DFT results

crystal  space group  theory  energy of mixing from MgSc2CSn and MgTi2CSn in the P4/mmm structure [meV/atom]
MgScTiCSn  No. 47  RPA@r²SCAN  18.02